Within ωB97M-V//r²SCAN+rVV10, the etch step (*Si)2(*SiH)Si(OH) + HF(g) + H2O(g) → (*Si)2SiF(OH) + *SiH2 + H2O(g) (HF breaking the Si-Si dimer bond, with H2O as the proton's relay) on Si(100) 2×1 with each dimer OH-capped on one atom and H-capped on the other, the OH-capped atoms all on the same side of the row (surface area of 1.18 nm² per cell) (remark: not checked against measurements; the surface is metastable, as it has a lower form) is found to have a co-adsorption energy of both molecules before reaction (negative if bound) of -1.37 eV.
Within r²SCAN+rVV10, the reaction N-Ti(NMe2)3* + NH3 + NH3 → N-Ti(NH2)(NMe2)2* + HNMe2 + NH3 (co-reactant's ligand exchange; following N-H* + Ti(NMe2)4 → N-Ti(NMe2)3* + HNMe2; the grafted Ti is bonded to one NH of the surface) on β-Si3N4(0001) with 6.0 NH2 and 6.0 NH per nm² (1.50 nm² cell) (remark: not checked against measurements) is found to have a co-adsorption energy of both molecules before reaction (negative if bound) of -0.74 eV, a reaction energy (from the separated reactants to the separated products) of 0.12 eV, a reaction energy (from the separated reactants to the separated products, at the best site found) of -0.01 eV, a reaction energy (from the separated reactants to the adsorbed products, before desorption) of -0.35 eV and a desorption energy of both gaseous products of 0.47 eV.
The etch step (*O)3Si(CH3) + HF(g) + H2O(g) → (*O)3SiF + CH4(g) + H2O(g) (HF replacing CH3, with H2O as the proton's relay) on α-cristobalite SiO₂(101) surface with 4.9 Si-CH₃ groups per nm² (simulation cell of 1.63 nm²) was studied in rev-vdW-DF2//r²SCAN+rVV10 (remark: not checked against measurements), where its co-adsorption energy of both molecules before reaction (negative if bound) equals -0.86 eV, its reaction energy (from the separated reactants to the separated products) equals -1.51 eV, its reaction energy (from the separated reactants to the adsorbed products, before desorption) equals -1.89 eV and its desorption energy of both gaseous products equals 0.38 eV.
The etch step *GaF3 + *O + HF(g) + H2O(g) → *GaF3-F + *O-H + H2O(g) (HF splitting its H-F bond over GaF3 and O, with H2O as the proton's relay) on fluorinated β-Ga₂O₃(010) slab with a terminal F density of 2.9 nm⁻² and a bridging F density of 8.7 nm⁻² (simulation cell of 1.37 nm²) was studied in RPBE//r²SCAN+rVV10 (remark: not checked against measurements; the surface is metastable, as it has a lower form), where its co-adsorption energy of both molecules before reaction (negative if bound) equals -1.27 eV and its reaction energy (from the separated reactants to the separated products) equals -0.30 eV.
Within ωB97M-V//r²SCAN+rVV10, the etch step *TiF + *O + HF(g) + H2O(g) → *TiF-F + *O-H + H2O(g) (HF splitting its H-F bond over TiF and O, with H2O as the proton's relay) on surface-fluorinated rutile TiO₂(110) with F coverages of 5.2 nm⁻² (terminal) and 5.2 nm⁻² (bridging) (surface area of 1.15 nm² per cell) (remark: not checked against measurements; sensitive to the slab's thickness; the surface is metastable, as it has a lower form) is found to have a co-adsorption energy of both molecules before reaction (negative if bound) of -0.79 eV and a reaction energy (from the separated reactants to the separated products) of 0.75 eV.
The etch step (*Ge)GeBr3 + HF(g) + H2O(g) → *GeH + GeBr3F(g) + H2O(g) (HF breaking the last Ge-Ge back bond, with H2O as the proton's relay) on H-terminated Ge(111) (one H per surface Ge atom) (simulation cell of 1.25 nm²) was studied in HSE06-D3(BJ)//r²SCAN+rVV10 with a ωB97M-V cluster correction (remark: not checked against measurements), where its co-adsorption energy of both molecules before reaction (negative if bound) equals -0.72 eV, its reaction energy (from the separated reactants to the separated products) equals 0.70 eV, its reaction energy (from the separated reactants to the adsorbed products, before desorption) equals 0.07 eV and its desorption energy of both gaseous products equals 0.64 eV.
The etch step *InF3 + *O + HF(g) + HF(g) → *InF3-F + *O-H + HF(g) (HF splitting its H-F bond over InF3 and O, with a second HF as the proton's relay) on bixbyite In₂O₃(111) with a fluorinated surface holding 10.1 F per nm² (at a site with one In that starts bonded to O at 2.09, O at 2.17, O at 2.29, F at 2.11, F at 2.16 and F at 2.24 Å, 1.78 nm² cell) was studied in rev-vdW-DF2//r²SCAN+rVV10 (remark: not checked against measurements; the surface has many forms, and lower ones may exist), where its co-adsorption energy of both molecules before reaction (negative if bound) equals -1.30 eV.